formula	space group	system	functional	result	measured
Sn5S2Se2Te	R3m, no. 160	-0.8% biaxial strain parallel to (10-10)	GAM	volume 32.8 Å³/atom	-
MgCdZn2Te4	P3m1, no. 156	-	hybrid DFT (HSE06)	volume 31.7 Å³/atom	-
RbKSrCr2O8	R3m, no. 160	(0001) biaxial strain, ε∥ = +4.5%, ε⊥ = 0	HLE16	calculated band gap 2.86 eV	-
Nb2GeSTe	P3m1, no. 156	-	TASK	density of states within about 0.2 eV of the Fermi level 0.418 states/eV per atom	-
PbCd2S3	P3m1	-	hybrid DFT (HSE06)	calculated smallest direct gap 2.454 eV	-
Fe3PtPdNi7	Fmmm	Fmmm order with 100% unlike pairs	EAM (force field)	bulk modulus 169 GPa	-
chalcopyrite CuAlSe2	-	+1% uniaxial strain parallel to [001]	hybrid DFT (HSE06)	calculated smallest direct gap 2.297 eV; hole mass (harmonic mean over directions) 0.483 m_e; energy relative to the unstrained cell 0.318 meV/atom; uniaxial stress, positive in tension 0.529 GPa	unstrained CuAlSe2 (chalcopyrite, I-42d): band gap = 2.7 eV (298 K)
La6CoSn2	P-62m, no. 189	-1.5% biaxial strain parallel to (0001)	DFT (r2SCAN)	lattice constant a 8.337 Å; lattice constant c 4.551 Å; density 6.849 g/cm³; mean distance to the nearest neighbour 3.168 Å; shortest distance from Co to its first shell of neighbours 2.923 Å; longest distance from Co to its first shell of neighbours 2.923 Å	-